According to r2SCAN+rVV10, the reaction Te-O + NH3 → Te-NH2 + H-O of one molecule with one Te-O bond in glassy TeO2 (at one 1.84 Å bond picked for a low transition state, with the attacked Te bonded to 4 O, and the leaving O to 1 Te, before the molecule comes) (remark: a learned potential made the glass) has a Bader charge on the attacked Te atom of 2.33 e and a Bader charge on the leaving O atom of -1.15 e.